- GaSb [F-43m, #216], under equibiaxial tensile strain in the (100) plane, relaxed along the normal: r2SCAN meta-GGA strain energy (at 0.8% biaxial strain) 1.0 meV/atom, strain energy (at 2% biaxial strain) 6.2 meV/atom, strain energy (at 4% biaxial strain) 23.8 meV/atom, strain energy (at 6% biaxial strain) 50.9 meV/atom, strain energy (at 8% biaxial strain) 85.9 meV/atom, strain energy (at 10% biaxial strain) 127.2 meV/atom
- GaN [P63mc, #186], ordered alloy formed by replacing 1 out of every 4 Ga atoms with In, wurtzite-derived Ga3InN4 cell in P3m1, no net charge, (0001) planes fully occupied by indium, shear loading along [-12-10] on (10-10), relaxed so that only the applied shear stress remains: r2SCAN meta-GGA strain energy (at 21% shear strain) 140.3 meV/atom, strain energy (at 24.5% shear strain) 182.4 meV/atom, strain energy (at 28% shear strain) 226.0 meV/atom, strain energy (at 29.8% shear strain) 247.5 meV/atom, strain energy (at 31.5% shear strain) 268.5 meV/atom
- InP [F-43m, #216], ordered alloy formed by replacing 1 out of every 8 P atoms with Si, F-43m In8P7Si cell, zero net charge, (111)[11-2] shear deformation with all other strains free to relax: r2SCAN meta-GGA strain energy (at 21% shear strain) 62.3 meV/atom, strain energy (at 24.5% shear strain) 83.0 meV/atom, strain energy (at 28% shear strain) 105.7 meV/atom, strain energy (at 31.5% shear strain) 129.9 meV/atom, strain energy (at 35% shear strain) 155.5 meV/atom, strain energy (at 38.5% shear strain) 181.8 meV/atom
- TaAl3 [I4/mmm], D022 structure, in shear on (001) along [110], other stresses relaxed: r2SCAN meta-GGA (remark: past the first instability in r2SCAN) strain energy (at 21% shear strain) 218.7 meV/atom, strain energy (at 24.5% shear strain) 278.5 meV/atom, strain energy (at 28% shear strain) 337.9 meV/atom, strain energy (at 31.5% shear strain) 396.9 meV/atom, strain energy (at 35% shear strain) 454.9 meV/atom